First-principles data

Calculations on the La₃ZnO (101) surface (Imma) with r²SCAN yield a r²SCAN adsorption energy E_ads of molecularly adsorbed H₂ of -0.20 eV.
Calculations on the CuZn₂GaTe₄ (101) surface (I4̄2m) with r2SCAN+rVV10 yield an E_surf of 0.58 J m-2.